Calculated properties

| crystal | space group | functional | net magnetization [Bohr magnetons per atom] |
|---|---|---|---|
| EuAgSeF | #129 | SOGGA | 1.74 |